Simulation summary

r2SCAN meta-GGA gives an O atom (bonded to 1 Ga and 2 Zn at 1.87 to 2.07 Å) in non-crystalline InGaZnO$_{4}$ (non-defective cell, melt-quench realization 5) (remark: such values missed their lab check; a learned potential made the glass) a quadrupole coupling C_Q of ¹⁷O of -4.40 MHz and a field-gradient asymmetry η of 0.22.